Calculated properties

When LaScO$_{3}$ perovskite (coherently strained (001) film, biaxial ε$_{∥}$ = +3%, P21/m symmetry, referred to pseudocubic axes with b ≥ a) is calculated with DFT-PBEsol (remark: the same calculation in PBEsol on the r2SCAN+rVV10 structure missed its lab check), the optical permittivity along a is 5.10, the optical permittivity along b is 4.93 and the optical permittivity along c is 5.12.
When perovskite BaTiO3 with 1 Mg for Ba in 8 formula units (stress-free, space group P4mm, pseudocubic axes a ≤ b ≤ c) is calculated with DFT-PBEsol (remark: the same calculation in PBEsol on the r2SCAN+rVV10 structure missed its lab check), the optical permittivity along a is 6.04, the optical permittivity along b is 6.04 and the optical permittivity along c is 5.31.
When SrTiO$_{3}$ perovskite ((111) film at +0.5% biaxial strain, space group Cc, pseudocubic axes a ≤ b ≤ c) is calculated with DFT-PBEsol (remark: the same calculation in PBEsol on the r2SCAN+rVV10 structure missed its lab check; its symmetry isn't settled), the optical permittivity along a is 6.02, the optical permittivity along b is 6.09 and the optical permittivity along c is 6.09.
We ran PBEsol on r2SCAN+rVV10 geometries on rutile-structured TiO$_{2}$ ((001) layer, +0.5% equibiaxial strain, I212121 space group, rutile aristotype axes a ≤ b) (remark: this method missed its lab check; its symmetry isn't settled) and found that its optical permittivity along a is 7.32, its optical permittivity along b is 7.32 and its optical permittivity along c is 8.87.
We ran DFT-PBEsol on perovskite SrTiO3 with 1 Mg for Ti and 2 Ta for Ti in 4 formula units (lowest arrangement found, stress-free, space group P1, pseudocubic axes a ≤ b ≤ c) (remark: the same calculation in PBEsol on the r2SCAN+rVV10 structure missed its lab check) and found that its optical permittivity along a is 4.97, its optical permittivity along b is 4.97 and its optical permittivity along c is 5.00.
When CaTiO$_{3}$ perovskite ((110) film, -2% biaxial epitaxial strain, Pnma, a$_{pc}$ ≤ b$_{pc}$) is calculated with DFT-PBEsol (remark: the same calculation in PBEsol on the r2SCAN+rVV10 structure missed its lab check), the optical permittivity along a is 6.25, the optical permittivity along b is 6.25 and the optical permittivity along c is 6.29.
We ran DFT-PBEsol on rutile TiO2 with 2 Al for Ti and 1 O vacancy in 8 formula units (lowest arrangement found, (001) film at +1% biaxial strain, space group Cm, the ideal rutile cell's axes a ≤ b) (remark: the same calculation in PBEsol on the r2SCAN+rVV10 structure missed its lab check) and found that its optical permittivity along a is 5.41, its optical permittivity along b is 5.41 and its optical permittivity along c is 6.43.
We ran PBEsol on r2SCAN+rVV10 geometries on a rutile TiO$_{2}$/SnO$_{2}$ (101) superlattice (alternating blocks of 2 and 1 cation layers, unstressed cell, P21/c, crystallographic axes of ideal rutile) (remark: this method missed its lab check; the rutile cell can't hold a distortion that may lower it) and found that its optical permittivity along a is 5.75, its optical permittivity along b is 5.83 and its optical permittivity along c is 6.76.
We ran DFT-PBEsol on anatase (TiO$_{2}$)_8 containing 2 substitutional Zr at Ti positions (single SQS, zero stress, space group P-1, ideal anatase axes with a ≤ b) (remark: the same calculation in PBEsol on the r2SCAN+rVV10 structure missed its lab check) and found that its optical permittivity along a is 6.21, its optical permittivity along b is 6.14 and its optical permittivity along c is 5.64.
When rutile-structured TiO$_{2}$ ((101) film strained 25% of the way to the lattice of RuO2, space group P21/c, the ideal rutile cell's axes) is calculated with DFT (LDA) (remark: the same calculation in PBEsol on the r2SCAN+rVV10 structure missed its lab check), the optical permittivity along a is 7.49, the optical permittivity along b is 7.43 and the optical permittivity along c is 8.85.
When rutile TiO2 ((111) film strained 25% of the way to the lattice of IrO2, space group C2/m, the ideal rutile cell's axes a ≤ b) is calculated with r2SCAN+rVV10 (remark: not checked against measurements; its symmetry isn't settled; from finite fields, so perhaps 2-3% low), the optical permittivity along a is 6.35, the optical permittivity along b is 6.35 and the optical permittivity along c is 7.60.
We ran PBEsol on r2SCAN+rVV10 geometries on rutile-structured TiO$_{2}$ with Y-for-Ti and Cl-for-O substitutions (2 and 2, respectively, per 8-f.u. supercell) (lowest arrangement found, stress-free, space group Imma, the ideal rutile cell's axes a ≤ b) (remark: this method missed its lab check) and found that its optical permittivity along a is 5.98, its optical permittivity along b is 5.98 and its optical permittivity along c is 6.42.
We ran DFT-PBEsol on a (001) superlattice of anatase TiO2 and GeO2 (1 and 1 cation planes in turn, stress-free, space group I-4m2, the ideal anatase cell's axes a ≤ b) (remark: the same calculation in PBEsol on the r2SCAN+rVV10 structure missed its lab check) and found that its optical permittivity along a is 5.30, its optical permittivity along b is 5.30 and its optical permittivity along c is 5.37.
When an anatase TiO$_{2}$ supercell of 8 formula units with 1 In and 1 P substituting for Ti (energetically most favorable arrangement found, no external stress, Cm space group, axes of the anatase parent cell with a ≤ b) is calculated with DFT-PBEsol (remark: the same calculation in PBEsol on the r2SCAN+rVV10 structure missed its lab check), the optical permittivity along a is 6.24, the optical permittivity along b is 5.71 and the optical permittivity along c is 5.33.
When NaTaO$_{3}$ perovskite ((001) film, -2% biaxial epitaxial strain, Pnma, a$_{pc}$ ≤ b$_{pc}$) is calculated with r2SCAN+rVV10 (remark: not checked against measurements; from finite fields, so perhaps 2-3% low), the optical permittivity along a is 4.73, the optical permittivity along b is 4.73 and the optical permittivity along c is 4.74.
When Ruddlesden-Popper Sr2TiO4 (stress-free, space group I4/mmm, the ideal Ruddlesden-Popper cell's axes a ≤ b) is calculated with r2SCAN+rVV10 (remark: not checked against measurements; from finite fields, so perhaps 2-3% low), the optical permittivity along a is 4.62, the optical permittivity along b is 4.62 and the optical permittivity along c is 4.43.
When anatase TiO$_{2}$ co-doped with 1 In on Ti and 1 Cl on O sites per 8 formula units (energetically preferred among sampled configurations, mechanically free, P1 structure, axes a ≤ b of the anatase parent cell) is calculated with DFT (LDA) (remark: the same calculation in PBEsol on the r2SCAN+rVV10 structure missed its lab check; functionals give different forms of the anatase cell; one mode may be slightly unstable), the optical permittivity along a is 6.56, the optical permittivity along b is 6.01 and the optical permittivity along c is 5.99.
When Ga-doped anatase TiO$_{2}$ (3 Ga substituting for Ti and 1 interstitial Ga per 16 formula units) (energetically preferred among sampled configurations, mechanically free, P1 structure, axes a ≤ b of the anatase parent cell) is calculated with DFT (LDA) (remark: the same calculation in PBEsol on the r2SCAN+rVV10 structure missed its lab check), the optical permittivity along a is 6.12, the optical permittivity along b is 6.17 and the optical permittivity along c is 5.72.
When rutile TiO2 with 2 Al for Ti and 1 O vacancy in 8 formula units (lowest arrangement found, (101) film strained 50% of the way to the lattice of IrO2, space group P1, the ideal rutile cell's axes) is calculated with DFT (LDA) (remark: the same calculation in PBEsol on the r2SCAN+rVV10 structure missed its lab check), the optical permittivity along a is 5.67, the optical permittivity along b is 5.61 and the optical permittivity along c is 6.56.
When a rutile TiO$_{2}$/SnO$_{2}$ (110) superlattice (3 and 1 cation planes in turn, stress-free, space group P1, the ideal rutile cell's axes a ≤ b) is calculated with DFT (LDA) (remark: the same calculation in PBEsol on the r2SCAN+rVV10 structure missed its lab check; the rutile cell can't hold a distortion that may lower it), the optical permittivity along a is 6.10, the optical permittivity along b is 6.06 and the optical permittivity along c is 7.44.
We ran PBEsol on r2SCAN+rVV10 geometries on CaTiO$_{3}$ perovskite ((001) epi film fully strained to SrVO$_{3}$, SG P21/m, pc axes a ≤ b) (remark: this method missed its lab check) and found that its optical permittivity along a is 6.29, its optical permittivity along b is 6.29 and its optical permittivity along c is 6.29.
When the 8-formula-unit SrTiO$_{3}$ perovskite supercell with 3 Hf substituted for Ti (one special quasirandom structure, stress-free, space group P1, pseudo-cubic axes ordered a ≤ b ≤ c) is calculated with PBEsol on r2SCAN+rVV10 geometries (remark: this method missed its lab check), the optical permittivity along a is 5.32, the optical permittivity along b is 5.33 and the optical permittivity along c is 5.37.
When TiO$_{2}$ (rutile phase, 8-f.u. supercell, 1 Ti replaced with Te) (stress-free, space group C2/m, the ideal rutile cell's axes a ≤ b) is calculated with DFT (LDA) (remark: the same calculation in PBEsol on the r2SCAN+rVV10 structure missed its lab check; the gap is narrow, which makes responses unsure), the optical permittivity along a is 8.48, the optical permittivity along b is 8.48 and the optical permittivity along c is 10.66.
When an anatase TiO$_{2}$ supercell of 12 formula units with 1 Ti replaced by Be and 1 O vacancy (energetically most favorable arrangement found, no external stress, Cm space group, axes of the anatase parent cell with a ≤ b) is calculated with DFT (LDA) (remark: the same calculation in PBEsol on the r2SCAN+rVV10 structure missed its lab check), the optical permittivity along a is 6.20, the optical permittivity along b is 6.00 and the optical permittivity along c is 5.77.